Crystal; Space group; Case; Functional; Result
diamond (carbon); -; -1.5% [110] uniaxial strain, lateral dimensions fixed; DFT (r2SCAN); "mean nearest-neighbor separation 1.527 angstrom; shortest C–neighbor distance in the first coordination shell 1.527 angstrom; longest C bond length in the first coordination shell 1.541 angstrom"
Li5O5Ta; C2/m; +1.5% [100] uniaxial strain, lateral dimensions fixed; DFT (PBE); "mean nearest-neighbor separation 1.984 angstrom; shortest O–neighbor distance in the first coordination shell 1.971 angstrom; longest O bond length in the first coordination shell 2.161 angstrom"